First-principles data

Task: estimate the r2SCAN+U result for tetrahedral lithium iron dioxide (at 600 kelvin).
Answer: cubic-to-harmonic force ratio in percent at classical thermal displacements 28, four-phonon percentage of the total scattering rate of heat-carrying phonons 11 and coherence contribution to lattice thermal conductivity in percent 4

Task: estimate the r²SCAN result for Cr2AlC (space group R3m).
Answer: rms displacement of Cr along c at 298 K 0.055 angstrom, u_rms of Cr perpendicular to c at 298 K 0.055 angstrom, rms displacement of Al along c at 298 K 0.063 angstrom, u_rms of Al perpendicular to c at 298 K 0.074 angstrom, rms displacement of C along c at 298 K 0.068 angstrom and u_rms of C perpendicular to c at 298 K 0.059 angstrom

Task: estimate the r2SCAN+rVV10 result for Tl2CdSnS4 (space group I-42m) (at 300 K).
Answer: phonon thermal conductivity along the a axis 0.35 W/m-K, LTC along the b-axis 0.35 W/m-K and lattice thermal conductivity κl in the c direction 1.4 W/m-K

Q: What does r2SCAN+U and HSE06 give for CrB2O4 (space group C2/c)?
A: The static dielectric constant κ is 8.1.

Q: What does r²SCAN give for LaIr3B2 (space group P6/mmm)?
A: The a-axis resistivity at 300 K is 63 uOhm cm and the resistivity ρc at T = 300 K is 37 uOhm cm.

Task: estimate the r²SCAN result for CaHg2 (space group P6/mmm).
Answer: average on-site IFC (Ca) 44 N/m and average on-site IFC (Hg) 67 N/m

Task: estimate the r²SCAN result for Ba4ZrO6 (space group R-3c) (at 600 K).
Answer: intragrain lattice thermal conductivity along a for a grain size of 100 nm 0.99 W/m-K, intragranular κ_lat along the b axis (grain size 100 nm) 0.99 W/m-K and lattice contribution to the thermal conductivity along c within one grain of size 100 nm 1.5 W/m-K

Q: What does r²SCAN give for LaY3Sc4O12 (space group Pm) (at 600 kelvin)?
A: The cubic-to-harmonic force ratio in percent at classical thermal displacements is 19, the four-phonon percentage of the total scattering rate of heat-carrying phonons is 23 and the coherence contribution to lattice thermal conductivity in percent is 45.